Computed values

La2Au3GaAl4 in P-4m2, neutral Al-on-La antisite (AlLa), 30-atom supercell, referenced to the pure elements
functional: HSE06
remark: doubtful: it includes the strain energy of another functional's geometry
ΔEf: 4.0 eV

Ag4Cu in I4/mmm, Au substitutional on Ag (AuAg) (next to 8 Ag and 4 Cu), substitution level 1/20
functional: HSE06
density of states within about 0.4 eV of the Fermi energy: 0.227 states/eV per atom

(100) Cs3Ag2Cl3Br2 surface in I4/mmm, t_film = 7.7 Å
functional: LDA
remark: doubtful: it includes the strain energy of another functional's geometry
surface energy: 0.3 J m-2

Pt5Pd4 in Immm, (001) surface, 17.5 Å film
functional: PBEsol
surface energy: 2.2 J m-2

MnSiGe in Fmm2
functional: LDA
magnetic moment per atom: 0.3 μ_B/atom

(110) L10 VRh surface, t_film = 15.3 Å
functional: PBEsol
density of states within about 0.2 eV of the Fermi energy: 1.081 states/eV per atom

(100) SrIn2Bi surface in Pmmn, t_film = 7.3 Å
functional: r2SCAN
avg. NN distance rNN: 3.129 angstrom
slab thickness between the outermost nuclei: 5.635 angstrom
min. internuclear distance: 2.995 angstrom

(100) BaRu2Ge2 surface in Fddd, t_film = 11.0 Å
functional: PBEsol
density of states within about 0.2 eV of the Fermi energy: 0.685 states/eV per atom

Ta4W3 in Cm, (010) surface, 8.0 Å film
functional: PET-OMAD-S (machine-learned potential)
surface energy: 3.4 J m-2

Al2Ga4P5As in P1
functional: r2SCAN
hole effective mass (harmonic mean over directions): 0.259 m_e
polycrystalline shear modulus in the Voigt-Reuss-Hill approximation: 53.98 GPa
polycrystalline Young's modulus (Hill): 133.9 GPa
alloy formation enthalpy from the C2 parent compounds Ga6P5As and Al6P5As: 4.593 meV atom⁻¹
ν (Hill average): 0.240
empirical Vickers hardness estimate: 8.150 GPa

(10-11) Fe3AlGe surface in R-3m, t_film = 12.6 Å
functional: HSE06
remark: doubtful: it includes the strain energy of another functional's geometry
surface energy: 1.8 J m-2

Ba3Cu4P4 in P-3m1, neutral P interstitial (P_i), 33-atom supercell, referenced to the pure elements
functional: SOGGA
remark: doubtful: it includes the strain energy of another functional's geometry
ΔEf: -0.3 eV